Computed values

## Cu<sub>3</sub>AsSe<sub>3</sub>S (No. 8)
r²SCAN + spin-orbit coupling results
remark: The undoped crystal's own electrons and holes change the coefficient by 10 μV/K or more up to 10²¹ per cm³ at 300 K, up to 10²¹ at 600 K and up to 10²¹ at 900 K, and the second set's often at heavier doping and lower temperature too. Those values hang on the overlap, and on giving electrons and holes the same relaxation time. r2SCAN can close a real gap. HSE06 gives these bands no gap
intrinsic carrier concentration at 300 K: 5.1e+20 cm^-3
intrinsic carrier concentration at 600 K: 6e+20 cm^-3
intrinsic carrier concentration at 900 K: 7.5e+20 cm^-3

## La2CuAlS5 (Cmc21)
r2SCAN meta-GGA results
effective e<sub>33</sub> along the optimum direction: 0.63 C/m2
largest longitudinal piezoelectric modulus d: 9.6 pC/N
highest piezoelectric d constant for shear deformation: 11.8 pC/N
unsigned hydrostatic piezo coefficient d<sub>h</sub>: 0.1 pC/N
piezoelectric voltage constant g<sub>33</sub> maximized over crystal orientation: 47.2 mV m/N
highest electromechanical coupling constant K² (thickness mode): 1.7 %